Simulation summary

GGA-PBEsol run on Mn2S3 (space group R-3c) finished: N(E) within ~0.2 eV of E_F = 0.559 states/eV per atom, maximum site-projected spin moment = 2.067 μB
LAK run on ordered GaAs₀.₂₅Sb₀.₇₅ (space group No. 160) (remark: doubtful) finished: N(E) within ~0.2 eV of E_F = 0.012 states/eV per atom